Calculated properties

Calculations on the reaction Al* + 3 F* + 3 H(Me2amd)(g) → Al vacancy + Al(Me2amd)3(g) + 3 HF(g) (Me2amd = N,N'-dimethylacetamidinate) at a top Al atom (originally bonded to 3 O and 3 F) on fluorinated α-Al2O3(0001) with 15.3 F/nm² (simulation cell with a 1.37 nm² cross-section parallel to the surface) with RPBE//r2SCAN+rVV10 (remark: r2SCAN+rVV10 missed its lab check on which materials etch) yield an overall reaction energy per removed atom of 4.00 eV.

With RPBE//r2SCAN+rVV10, we obtain for the reaction Al* + 3 F* + 3 HNMe2(g) → Al vacancy + Al(NMe2)3(g) + 3 HF(g) at a top Al atom (originally bonded to 5 F) on alpha-AlF3 (01-12), 5-fold coordinated site (simulation cell with a 1.92 nm² cross-section parallel to the surface) (remark: r2SCAN+rVV10 missed its lab check on which materials etch) an overall reaction energy per removed atom of 6.63 eV.